At the r2SCAN meta-GGA level, the P_S defect (5-fold site) in orthorhombic LaAuS2 (Pbcm) (1 in every 16 substituted) shows a lattice constant a of 6.263 Å, a lattice constant b of 7.450 Å, a lattice constant c of 7.922 Å, a mean distance from the doped site to its nearest neighbour of 2.482 Å and a change in volume per atom of 0.225 %. At the r2SCAN meta-GGA level, In substituting for Sb in Hf3Ti7Ga3Sb3 (P-62m) (1 in 6) shows a lattice constant a of 7.962 Å, a lattice constant c of 5.363 Å, a mean distance from the doped site to its 11 nearest neighbours of 2.898 Å and a change in volume per atom of 0.211 %. At the r2SCAN+rVV10 level, the As_Ge defect in trigonal GeSb4Se4 (P-3m1) (1 in every 4 substituted) shows a lattice constant a of 4.099 Å, a lattice constant c of 16.70 Å, a mean distance from the doped site to its 6 nearest neighbours of 2.792 Å and a change in volume per atom of -0.386 %. According to DFT (PBEsol), the Ca_Ba defect in hexagonal BaNiO3 (P6_3mc) (1 in every 6 substituted) has a lattice constant a of 5.527 Å, a lattice constant c of 4.799 Å, a mean distance from the doped site to its 18 nearest neighbours of 3.053 Å and a change in volume per atom of -1.989 %. At the r2SCAN meta-GGA level, triclinic In5Al2Sb7 (P1) shows a lattice constant a of 6.442 Å, a lattice constant b of 7.884 Å and a lattice constant c of 10.18 Å. At the HSE06 hybrid DFT level, the S_O defect (site 5 of 5) in orthorhombic SiO2 (Cmc2_1) (6.25% S-doped) shows a lattice constant a of 8.510 Å, a lattice constant b of 10.49 Å, a lattice constant c of 8.848 Å, a mean distance from the doped site to its 2 nearest neighbours of 2.117 Å and a change in volume per atom of 0.259 %. According to r2SCAN meta-GGA, Hf substituting for Ti (14-fold site) in Ti6BSb2 (P-62m) (1 in 18) has a lattice constant a of 7.042 Å, a lattice constant c of 3.532 Å, a mean distance from the doped site to its 2 nearest neighbours of 2.435 Å and a change in volume per atom of 1.158 %. According to DFT (PBEsol), Rb substituting for K (site 2 of 2) in K2NaNbO4 (I-4) (1 in 10) has a lattice constant a of 6.088 Å, a lattice constant c of 7.800 Å, a mean distance from the doped site to its 4 nearest neighbours of 3.128 Å and a change in volume per atom of -4.585 %.